DFT results

Formula  Symmetry  System  Method  Remark  Result
SrTeO4  C2/c  (001) surface, 6.2 Å film  DFT (LDA)  -  CBM depth below vacuum 5.2 eV
Ga3Al2N2Sb3  Cm  (0 1 0) surface plane, 5.7 Å thick  DFT-HSE06  -  valence band maximum below the vacuum level 5.3 eV
TiCo  Pnma  (1 0 0) surface plane, 13.0 Å thick  DFT-r2SCAN  -  electronic DOS in a window of about ±0.2 eV centered on the Fermi energy 0.781 states/eV per atom
Na3WO4Cl  P4/nmm  sulfur incorporated on the oxygen sublattice, site fraction 1/16  MS0  doubtful: it includes the strain energy of another functional's geometry  energy of substitution 2.8 eV